First-principles data

We ran r²SCAN on monoclinic Ta5Cu (space group C2/m, #12) and found that its avg. NN distance at the Cu site (8 neighbors) is 2.781 angstrom.